Q: What does r2SCAN+rVV10 give for a C atom (bonded to 2 H and O, and to Si of the surface) of intact adsorbed HCHO on clean Si-Co-Si trilayer-terminated CoSi2(111) (surface coverage 0.91 nm⁻²)?
A: The d(C–H) is 1.09 Å, the d(C–O) is 1.46 Å, the d(C–Si_surf) is 1.99 Å and the Δz above the uppermost heavy atom of the adsorbate-free surface is 1.6 Å.

Task: estimate the r2SCAN+rVV10 result for a C atom (in C2H5S; bonded to 3 H and C) of reacted EtSH (split into C2H5S (on Al) and H (on N)) on clean (10-10)-oriented AlN surface (surface coverage 1.08 nm⁻²) (remark: other products may be lower).
Answer: d(C–H) 1.09 Å, C-C bond distance 1.52 Å and Δz above the uppermost heavy atom of the adsorbate-free surface 3.3 Å

Task: estimate the r2SCAN+rVV10 result for a C atom (bonded to 3 H and N; one of 2 alike) of intact adsorbed 1,3-dimethylimidazol-2-ylidene on clean (100)-oriented TiN surface (surface coverage 0.86 nm⁻²).
Answer: d(C–H) 1.09 Å, d(C–N) 1.45 Å and Δz above the uppermost heavy atom of the adsorbate-free surface 2.8 Å

Q: What does r2SCAN+rVV10 give for a C atom (bonded to H, 2 C and Mg; C-C 1.41 to 1.42 Å, C-Mg 2.48 Å; one of 5 alike) of intact adsorbed MgCp2 on p(2×1)-O/Mo(110) (0.5 ML, threefold hollow) (surface coverage 0.89 nm⁻²) (remark: partly dissociated, with a bond stretched by over 18%)?
A: The d(C–H) is 1.08 Å and the Δz above the uppermost heavy atom of the adsorbate-free surface is 2.2 Å.

Task: estimate the r2SCAN+rVV10 result for a C atom (in C7H9O2Si; bonded to 3 H and O) of the adsorbed product of the step O-SiPh(OMe)2* + H2O → O-SiPh(OH)(OMe)* + MeOH (earlier: SiPh(OMe)3 binds at O-H and loses OMe as MeOH) on α-cristobalite SiO2(101) with 4.9 Q³ silanols/nm² (surface coverage 0.61 nm⁻²) (remark: the product may have lower forms).
Answer: d(C–H) 1.09 Å, d(C–O) 1.44 Å and Δz above the uppermost heavy atom of the adsorbate-free surface 1.6 Å

Task: estimate the r2SCAN+rVV10 result for a C atom (bonded to 2 H and 2 C) of intact adsorbed EtCOOH on bare Cu(111) (coverage 1.14 per nm²).
Answer: d(C–H) 1.09 Å, C-C bond length (min) 1.50 Å, longest C–C bond length 1.52 Å and Δz above the uppermost heavy atom of the adsorbate-free surface 4.5 Å

Task: estimate the r2SCAN+rVV10 result for a C atom (bonded to H and 2 C; one of 3 alike) of intact adsorbed pyridine on amorphous Al2O3 with 7.2 OH groups/nm² (surface coverage 0.90 nm⁻²) (remark: one small patch, and a learned potential made the glass; the surface is metastable, as it has a lower form).
Answer: d(C–H) 1.08 Å, C-C bond length (min) 1.38 Å, longest C–C bond length 1.39 Å and Δz above the uppermost heavy atom of the adsorbate-free surface 1.8 Å

Task: estimate the r2SCAN+rVV10 result for a C atom (bonded to 2 H and 2 C) of intact adsorbed EtCOOH on O(2×2)/Ru(0001) surface with hcp-site O at 1/4 ML coverage (surface coverage 0.99 nm⁻²).
Answer: d(C–H) 1.09 Å, C-C bond length (min) 1.50 Å, longest C–C bond length 1.52 Å and Δz above the uppermost heavy atom of the adsorbate-free surface 3.3 Å

Q: What does r2SCAN+rVV10 give for a C atom (in C6H18N3Si; bonded to 3 H and N; one of 6 alike) of reacted SiH(NMe2)3 (split into C6H18N3Si (on Al and Ni) and H (on Ni)) on clean (110)-oriented NiAl surface (surface coverage 1.08 nm⁻²) (remark: other products may be lower)?
A: The d(C–H) is 1.09 Å, the d(C–N) is 1.48 Å and the Δz above the uppermost heavy atom of the adsorbate-free surface is 3.0 Å.

Q: What does r2SCAN+rVV10 give for a C atom (bonded to 3 H and Si; one of 2 alike) of intact adsorbed SiMe2(NMe2)2 on clean monoclinic ZrO2(-111) surface (surface coverage 0.75 nm⁻²)?
A: The d(C–H) is 1.09 Å, the d(C–Si) is 1.87 Å and the Δz above the uppermost heavy atom of the adsorbate-free surface is 1.9 Å.

Task: estimate the r2SCAN+rVV10 result for a C atom (bonded to 3 H and C; one of 2 alike) of intact adsorbed tricarbonyl(2,3-dimethylbutadiene)ruthenium on bare W(110) slab (surface coverage 0.88 nm⁻²) (remark: at best metastable, as a reacted form is lower).
Answer: d(C–H) 1.09 Å, C-C bond distance 1.50 Å and Δz above the uppermost heavy atom of the adsorbate-free surface 4.8 Å

Task: estimate the HSE06 at r2SCAN's lattice result for interstitial C next to interstitial H in diamond cubic Si (space group Fd-3m) (charge -1, C1 symmetry).
Answer: bond length r(C–H) at the defect centre (64-site cell, one-point Brillouin-zone sampling) 1.104 Å

Task: estimate the r2SCAN+rVV10 result for a C atom (bonded to H and 2 C, and to In of the surface) of intact adsorbed MgCp2 on amorphous InGaZnO4 with 6.9 OH groups/nm² (surface coverage 0.86 nm⁻²) (remark: one small patch, and a learned potential made the glass; the surface is metastable, as it has a lower form; partly dissociated, with a bond stretched by over 18%; a bond of the surface opens).
Answer: d(C–H) 1.09 Å, C-C bond length (min) 1.44 Å, longest C–C bond length 1.47 Å, d(C–In_surf) 2.31 Å and Δz above the uppermost heavy atom of the adsorbate-free surface 0.6 Å

Q: What does r2SCAN+rVV10 give for a C atom (bonded to 2 H and 2 C; the higher in binding energy of 2 such; one of 2 alike) of gaseous hexane (isolated molecule)?
A: The d(C–H) is 1.10 Å and the C-C bond distance is 1.52 Å.

Task: estimate the r2SCAN+rVV10 result for a C atom (bonded to 2 H, N and C; one of 2 alike) of gaseous pyrrolidine (gas phase, single molecule).
Answer: d(C–H) 1.09 Å, d(C–N) 1.47 Å and C-C bond distance 1.54 Å

Task: estimate the r2SCAN+rVV10 result for a C atom (bonded to H and 2 C) of gaseous (hexafluoroacetylacetonato)(vinyltrimethylsilane)copper (Cu(hfac)(vtms)) (gas phase, single molecule).
Answer: d(C–H) 1.08 Å, C-C bond length (min) 1.39 Å and longest C–C bond length 1.40 Å